- Pt8RhFe2 [C2/m]: r2SCAN plasma frequency 4.04 eV, √⟨v_F²⟩ 3.29 ×10⁵ m/s, λ × ρ_0 11.7 ×10⁻¹⁶ Ω m², lowest plasma frequency ω_p 3.35 eV, plasma frequency along the direction where it is highest 4.57 eV, ρλ product along the best axis 8.76 ×10⁻¹⁶ Ω m²
- GaCuCa2 [P21/m]: r2SCAN (remark: metallic, and in good metals electrons carry most of the heat) bulk modulus divided by modulus of rigidity 2.31, longitudinal sound velocity v_L 4.19 km/s, shear-wave speed c_s 2.19 km/s, mean sound velocity v_m 2.45 km/s, T_D 249 K, minimum lattice thermal conductivity 0.56 W/mK
- Cs2PuP2O8 [P-3m1]: r2SCAN E above hull 0.0 meV atom⁻¹, energy of cohesion 5.36 eV per atom, density 4.40 g/cm^3, E_form (SOC) -2.747 eV per atom
- Ir4ScY [F-43m]: r2SCAN Re(ε) at 633 nm -6.4, imaginary permittivity ε″ at 633 nm 56
- PtFeNb14 [P4/mmm]: r2SCAN bulk modulus B_0 182 GPa
- Sc2LaO4 [Cmcm]: r2SCAN N_5d(E_F) of La in states/(eV·La atom) 0.31, N_4f(E_F) of La in states/(eV·La atom) 0.15, N_3d(E_F) of Sc in states/(eV·Sc atom) 0.39, N_2p(E_F) of O in states/(eV·O atom) 0.026
- Ni3Sn2 [Pnma]: r2SCAN shear elastic modulus 68.1 GPa, Young's modulus (Y) 177 GPa, Poisson's ratio 0.30, density 9.25 g/cm^3, inverse volume compressibility 147 GPa, universal elastic anisotropy index 0.10
- CeSe4Cl6 [P-1]: r2SCAN+rVV10 E above hull 30 meV atom⁻¹, energy of cohesion 3.25 eV per atom, density 3.45 g/cm^3